## scandium impurity at the CSL Σ5 (310)[001] symmetric tilt boundary in fcc copper, area per solute atom of 0.81 nm²
r2SCAN results
remark: not checked against measurements
FS segregation energy with the solute in its most stable site on either fracture surface, substitutional site in bulk Cu as zero (negative = bound): -0.71 eV